Al7BN8 (Cm), B-site Au, atomically ordered alloy, each species in equilibrium with its pure elemental phase / rev-vdW-DF2 with HSE06 band edges (remark: not converged with the cell's size; not checked against measurements) / formation energy with Fermi level in mid gap: 4.31 eV / most stable charge with Fermi level in mid gap: -2 e
YAG (YAG) (Ia-3d), Y-site Ir, chemical potentials referenced to the elemental phases / rev-vdW-DF2 with HSE06 band edges (remark: not checked against measurements) / formation energy with Fermi level in mid gap: 11.07 eV / most stable charge with Fermi level in mid gap: 0.00 e
Al3GaP4 (P-43m), interstitial As atom, atomically ordered alloy, each species in equilibrium with its pure elemental phase / rev-vdW-DF2 with HSE06 band edges (remark: a lower state may be missing; not checked against measurements) / formation energy with Fermi level in mid gap: 3.52 eV / most stable charge with Fermi level in mid gap: 1 e
wurtzite beryllium oxide (P63mc), Be-site Pb, chemical potentials referenced to the elemental phases / DFT-HSE06 (remark: not checked against measurements) / formation energy with Fermi level in mid gap: 10.43 eV / most stable charge with Fermi level in mid gap: 0.00 e / formation energy with Fermi level at valence band top (charge +2): 3.89 eV / formation energy with Fermi level at valence band top (charge +1): 6.77 eV / formation energy with Fermi level at valence band top (charge 0): 10.43 eV / formation energy with Fermi level at valence band top (charge -1): 18.32 eV
ZnMgSe2 (P-4m2), Mg-site Rh, atomically ordered alloy, each species in equilibrium with its pure elemental phase / rev-vdW-DF2 with HSE06 band edges (remark: not checked against measurements) / formation energy with Fermi level in mid gap: 3.92 eV / most stable charge with Fermi level in mid gap: 0.00 e
AlInP2 (P-4m2), In-site Ti, chemical potentials referenced to the elemental phases / DFT-HSE06 (remark: a hybrid suits this metal reservoir poorly; not checked against measurements) / formation energy with Fermi level in mid gap: -0.39 eV / most stable charge with Fermi level in mid gap: 0.00 e / formation energy with Fermi level at valence band top (charge +1): -1.01 eV / formation energy with Fermi level at valence band top (charge 0): -0.39 eV / formation energy with Fermi level at valence band top (charge -1): 1.41 eV
CdTe (cadmium telluride), Cd-site Sc, chemical potentials referenced to the elemental phases / DFT-HSE06 (remark: a hybrid suits this metal reservoir poorly; not checked against measurements) / formation energy with Fermi level in mid gap: -1.47 eV / most stable charge with Fermi level in mid gap: 1 e / formation energy with Fermi level at valence band top (charge +1): -2.26 eV
HfZrO4 (HZO) (P21), Zr-site Sc, atomically ordered alloy, each species in equilibrium with its pure elemental phase / DFT-HSE06 (remark: a hybrid suits this metal reservoir poorly; not checked against measurements) / formation energy with Fermi level in mid gap: 0.64 eV / most stable charge with Fermi level in mid gap: -1 e / formation energy with Fermi level at valence band top (charge +1): 1.43 eV / formation energy with Fermi level at valence band top (charge -1): 3.51 eV
Al4Sb3As (P-43m), Sb-site F, atomically ordered alloy, each species in equilibrium with its pure elemental phase / rev-vdW-DF2 with HSE06 band edges (remark: not checked against measurements) / formation energy with Fermi level in mid gap: -2.45 eV / most stable charge with Fermi level in mid gap: 0.00 e
Zn4SeS3 (P-43m), Zn-site Pb, atomically ordered alloy, each species in equilibrium with its pure elemental phase / DFT-HSE06 (remark: not checked against measurements) / formation energy with Fermi level in mid gap: 2.33 eV / most stable charge with Fermi level in mid gap: 0.00 e / formation energy with Fermi level at valence band top (charge +2): 0.71 eV / formation energy with Fermi level at valence band top (charge +1): 1.32 eV / formation energy with Fermi level at valence band top (charge 0): 2.33 eV
HfSiO4 (I41/amd), interstitial Co, with the pure elements as reservoirs / r²SCAN with HSE06 band edges (remark: a lower state may be missing; not checked against measurements) / formation energy with Fermi level in mid gap: 3.23 eV / most stable charge with Fermi level in mid gap: 1 e
Ge4Se3S (P-1), Se-site I, ordered alloy, Wyckoff position 2i, CN = 3 (Ge), d_avg = 2.57 Å, Δμ = 0 relative to the pure elements / rev-vdW-DF2 with HSE06 band edges (remark: not checked against measurements) / formation energy with Fermi level in mid gap: 0.80 eV / most stable charge with Fermi level in mid gap: 1 e
hexagonal molybdenum ditelluride, Mo-site Sn, chemical potentials referenced to the elemental phases / DFT-HSE06 (remark: a hybrid suits this metal reservoir poorly; not checked against measurements) / formation energy with Fermi level in mid gap: 2.92 eV / most stable charge with Fermi level in mid gap: -1 e / formation energy with Fermi level at valence band top (charge +1): 2.93 eV / formation energy with Fermi level at valence band top (charge 0): 3.08 eV / formation energy with Fermi level at valence band top (charge -1): 3.52 eV / formation energy with Fermi level at valence band top (charge -2): 4.61 eV
ZnTe (F-43m), interstitial Mn, with the pure elements as reservoirs / rev-vdW-DF2 with HSE06 band edges (remark: a lower state may be missing; the guest may have taken a host atom's site; not checked against measurements) / formation energy with Fermi level in mid gap: 2.10 eV / most stable charge with Fermi level in mid gap: 1 e
Al3InAs4 (P-43m), In-site Ta, atomically ordered alloy, each species in equilibrium with its pure elemental phase / r²SCAN with HSE06 band edges (remark: not checked against measurements) / formation energy with Fermi level in mid gap: 2.26 eV / most stable charge with Fermi level in mid gap: 0.00 e
Pb2ZrTiO6 (PZT 50/50) (R3m), Pb-site Sr, substitutional 3a site bonded to 9 O, mean bond length at the site 2.77 Å, atoms exchanged with the pure elemental phases / r²SCAN with HSE06 band edges (remark: a lower state may be missing; not checked against measurements) / formation energy with Fermi level in mid gap: -4.35 eV / most stable charge with Fermi level in mid gap: 0.00 e
hexagonal cadmium sulfide, interstitial Ar atom, chemical potentials referenced to the elemental phases / DFT-HSE06 (remark: a lower state may be missing; not checked against measurements) / formation energy with Fermi level in mid gap: 2.61 eV / most stable charge with Fermi level in mid gap: 0.00 e / formation energy with Fermi level at valence band top (charge 0): 2.61 eV
rhombohedral barium titanate, Ba-site Sb, chemical potentials referenced to the elemental phases / rev-vdW-DF2 with HSE06 band edges (remark: not checked against measurements) / formation energy with Fermi level in mid gap: 4.39 eV / most stable charge with Fermi level in mid gap: 1 e
rhombohedral Bi2Se3 (R-3m), Ti on Bi's site, with the pure elements as reservoirs / rev-vdW-DF2 with HSE06 band edges (remark: not checked against measurements) / formation energy with Fermi level in mid gap: -1.90 eV / most stable charge with Fermi level in mid gap: 1 e
GaAlSb2 (P-4m2), interstitial Ru, an ordered alloy, with the pure elements as reservoirs / rev-vdW-DF2 with HSE06 band edges (remark: a lower state may be missing; not checked against measurements) / formation energy with Fermi level in mid gap: 2.40 eV / most stable charge with Fermi level in mid gap: 0.00 e
Zn2SnO4 (zinc orthostannate) (P4122), interstitial F atom, chemical potentials referenced to the elemental phases / r²SCAN with HSE06 band edges (remark: a lower state may be missing; not checked against measurements) / formation energy with Fermi level in mid gap: 0.29 eV / most stable charge with Fermi level in mid gap: -1 e
B1 lead selenide, Pb-site Cd, chemical potentials referenced to the elemental phases / rev-vdW-DF2 with HSE06 band edges (remark: not checked against measurements) / formation energy with Fermi level in mid gap: 0.22 eV / most stable charge with Fermi level in mid gap: 0.00 e
zinc-blende aluminum phosphide, Al-site Gd, chemical potentials referenced to the elemental phases / rev-vdW-DF2 with HSE06 band edges (remark: the guest's 4f shell is frozen; not checked against measurements) / formation energy with Fermi level in mid gap: 0.51 eV / most stable charge with Fermi level in mid gap: 0.00 e
Bi3SbTe6 (R-3m), P on Te's site, an ordered alloy, on the 6c site with 3 Bi neighbours at a mean 3.07 Å, with the pure elements as reservoirs / r²SCAN+rVV10 with HSE06 band edges (remark: not checked against measurements) / formation energy with Fermi level in mid gap: 1.04 eV / most stable charge with Fermi level in mid gap: -1 e
Al3YN4 (Cm), Al-site Re, alloy with ordered site occupancy, 2a crystallographic site with 4 adjacent nitrogen atoms, 1.96 Å away on average, μi set to the energy per atom of each pure element / rev-vdW-DF2 with HSE06 band edges (remark: not checked against measurements) / formation energy with Fermi level in mid gap: 4.78 eV / most stable charge with Fermi level in mid gap: 2 e
anatase (titanium dioxide), Ti-site Y, chemical potentials referenced to the elemental phases / DFT-HSE06 (remark: a hybrid suits this metal reservoir poorly; not checked against measurements) / formation energy with Fermi level in mid gap: 1.42 eV / most stable charge with Fermi level in mid gap: -1 e / formation energy with Fermi level at valence band top (charge +2): 0.16 eV / formation energy with Fermi level at valence band top (charge +1): 1.04 eV / formation energy with Fermi level at valence band top (charge -1): 3.25 eV
Zn3MgSe4 (P-43m), Mg-site La, atomically ordered alloy, each species in equilibrium with its pure elemental phase / DFT-HSE06 (remark: a hybrid suits this metal reservoir poorly; not checked against measurements) / formation energy with Fermi level in mid gap: -0.70 eV / most stable charge with Fermi level in mid gap: 1 e / formation energy with Fermi level at valence band top (charge +1): -2.02 eV
zinc-blende BP (F-43m), K on B's site, with the pure elements as reservoirs / rev-vdW-DF2 with HSE06 band edges (remark: not converged with the cell's size; not checked against measurements) / formation energy with Fermi level in mid gap: 8.71 eV / most stable charge with Fermi level in mid gap: 0.00 e
AlGa7As8 (F-43m), interstitial Mn atom, atomically ordered alloy, each species in equilibrium with its pure elemental phase / rev-vdW-DF2 with HSE06 band edges (remark: a lower state may be missing; not checked against measurements) / formation energy with Fermi level in mid gap: 2.14 eV / most stable charge with Fermi level in mid gap: 2 e